DFT-PBEsol run on orthorhombic EuPd in Cmcm finished: calculated VBM–CBM gap = 0.00 eV
r2SCAN+D3(BJ) run on triclinic C17H22O5S in P1, at 1.5 GPa (remark: doubtful: the cell isn't fully relaxed) finished: calculated VBM–CBM gap = 3.48 eV
TPSSh run on BTe3O3F15 in P63/m finished: calculated VBM–CBM gap = 5.80 eV
DFT-HSE06 run on monoclinic TaNbSi2P2 in Pm, on the lattice of TaNbAs2P2 finished: calculated VBM–CBM gap = 0.00 eV